DFT results

With r²SCAN, we obtain for the (010) surface of NbMo$_5$ intermetallic (C2/m) (4.5 Å film) a surface energy of 2.9 J/m².